Calculated properties

* interstitial O2 in amorphous InGaZnO_x (In:Ga:Zn = 1:4:1), at a site beside a void where it rests at charge 0 as a triplet O2 molecule, with O bonded to no metal, and O bonded to no metal: hybrid DFT (HSE06) (remark: a learned potential made the glass; not checked against measurements, and a related check on crystals missed; one site in one model) correlation energy U 0.30 eV
* the gas-phase dissociation Fe(OH)(Me-amd)⁻ (rearranged) → Fe(OH) + Me-amd⁻, Me-amd: N,N'-dimethylacetamidinato: ωB97M-V//ωB97X-D3(BJ) (remark: not checked against measurements; a ground state's spin is unsure) reaction energy for dissociation at 0 K 2.73 eV
* bare Ru(0001), band of the in-plane vibration of H bonded to three Ru (4 modes per cell) at the reacting site after the step H2 → H* + H* (H2 dissociates at a bond to H), 1.0 nm² cell: r²SCAN+rVV10 (remark: such values missed their lab check in r2SCAN+rVV10; the product may have lower forms) harmonic vibrational frequency of the band's lowest mode 796 cm-1, max. harmonic freq. in the band 821 cm-1
* formation of RuF4 and CO2 from RuOF4 and CO by gas-phase O-atom transfer: ωB97X-D3(BJ) ΔS_rxn at 298 K and 1 bar 21.9 J/(mol K), change in zero-point energy on reaction 4.5 kJ/mol
* R-type H-MoTe2 homobilayer with AbA BcB registry, sites lettered from the bottom, anions in capitals, doped by two symmetric gates, carriers at 300 K, atoms held fixed: DFT-LDA (remark: not checked against measurements) fraction of the 2DEG in layer 1 from the bottom at sheet density ns = 0.3×10¹³ cm⁻² 0.60, fraction of the 2DEG in layer 2 from the bottom at sheet density ns = 0.3×10¹³ cm⁻² 0.40, fraction of the 2DEG in layer 1 from the bottom at sheet density ns = 1×10¹³ cm⁻² 0.60, fraction of the 2DEG in layer 2 from the bottom at sheet density ns = 1×10¹³ cm⁻² 0.40, fraction of the 2DEG in layer 1 from the bottom at sheet density ns = 3×10¹³ cm⁻² 0.58, fraction of the 2DEG in layer 2 from the bottom at sheet density ns = 3×10¹³ cm⁻² 0.42
* WC [P-6m2], O trapped at a vacancy of C, O next to 6 W and 8 C: DFT (r2SCAN) smallest ħω of the three localized O modes in a rigid host lattice 52 meV, intermediate ħω of the three localized O modes in a rigid host lattice 58 meV, highest vibrational mode energy ħω of O (host atoms fixed) 58 meV
* a-InGaZnO (In:Ga:Zn = 2:3:1), O atom (bonded to 1 In, 1 Ga and 1 Zn at 1.82 to 2.08 Å), defect-free, quenched sample 1: DFT (r2SCAN) (remark: such values missed their lab check; a learned potential made the glass) C_Q (e²qQ/h) of ¹⁷O 4.93 MHz, electric field gradient asymmetry parameter 0.28
* reaction Ta((CH3)3CN)(N(CH3)2)3(NH2)* → Ta((CH3)3CN)(N(CH3)2)3(NH)* + H* on N-terminated ε-TaN(10-11): RPBE//rev-vdW-DF2 (remark: this method puts whole depositions too far uphill) energy change of the surface reaction, each species adsorbed on its own -1.12 eV
* single Ag adatom on one-layer MoS2, unreacted with the surface: r²SCAN+rVV10 (remark: this method missed its lab check) energy required to remove the adatom from the surface to vacuum as a free atom 0.86 eV
* second transition state in the aqueous cleavage of the Si-Si bond of SiH2(OH)-SiH(SiH3)2 (a cluster model of silicon) by HF, 3 further explicit waters, etchant at 1 mol/L, associative path; at this point: Si-Si breaks: ωB97M-V/SMD//B3LYP-D4 Si-Si WBO (bond to leaving group) 0.12, q_IAO(central Si) 1.41 e, partial charge on the leaving silicon from intrinsic atomic orbital analysis -0.43 e
* initially bare Al(111), after adsorbing 10.9 N per nm², reaction 1/2 N2(g) → N(surface), 0.83 nm² cell: RPBE//r²SCAN+rVV10 (remark: r2SCAN+rVV10 missed its lab check; a rebuilt layer, which a real surface needn't reach) mean energy change of the reaction on going from zero to this coverage -1.30 eV, average ΔE of reaction over the coverage range from 7.3 per nm² to the present coverage -1.72 eV
* gaseous C5Me5H, name: pentamethylcyclopentadiene: ωB97X-D3(BJ) zero-point energy correction 6.367 eV
* halite-type ZnO with magnesium replacing 33.3% of the host cations, stress-free, one quasi-random Zn32Mg16O48 cell: DFT (r2SCAN) (remark: the same calculation in HSE06 missed its lab check) calculated bandgap energy (counting any defect levels) 2.35 eV
* a-InGaZnO (In:Ga:Zn = 4:2:3), O atom (bonded to 2 In and 1 Zn; 2.98 Å from the defect) at interstitial H (charge +1; as a hydroxyl; nearest metals Zn at 2.4 Å, In at 2.5 Å, Zn at 2.6 Å, In at 2.7 Å and Ga at 3.0 Å): DFT (r2SCAN) (remark: not checked against measurements; a learned potential made the glass; without the cell's charged background, about 0.2 eV higher per unit of positive charge; with the core hole its sign may differ) initial-state O 1s core-level binding energy shift relative to the O average in the defect-free film 0.23 eV, initial-state O 1s core-level shift (CLS) from the same atom's binding energy in the pristine structure 0.09 eV
* bare AlN (10-10) substrate, surface Al atom (bonded to 3 N, and to F of the adsorbate; 0.2 Å above the adsorbate-free surface's top heavy atom) beside reacted NF3 (split into N (on N) and 3 × F (on Al)), coverage 1.08 per nm²: r²SCAN+rVV10 (remark: other products may be lower) d_min(Al–N) 1.80 Å, max. Al-N bond distance 1.98 Å, Al–F(ads) bond length 1.66 Å
* La-doped wurtzite Al0.83Sc0.17N with La on 8.33% of cation sites, stress-free, one quasi-random Al36Sc8La4N48 cell, lowest unconstrained path found for polarization reversal in 48 formula units: DFT (PBEsol) (remark: not checked against measurements) ferroelectric switching barrier 55.8 meV per formula unit